Within r2SCAN, Li4Au2BiSb (Amm2) is found to have a ΔEf of -0.51 eV per atom.